Calculations on the displacement of 2 H2O from [Sn(H2O)5]²⁺(aq) by NO3⁻(aq) to form [Sn(NO3)(H2O)3]⁺(aq) (ligand, in any protonation state: nitrate) with LC-ωPBE-D3(BJ)/SMD//B3LYP-D4 with no outer waters (remark: the same calculation in ωB97M-V/SMD missed its lab check; the method's mean absolute error on like measurements is 8.8 log units) yield a log10 of the binding constant at 25 °C of 3.9.
With CCSD(T)//ωB97X-D3(BJ), we obtain for the gas-phase dissociative electron attachment e⁻ + GaOCl → GaO⁻ + Cl (remark: not checked against measurements) a thermochemical threshold energy at 0 K of 1.09 eV.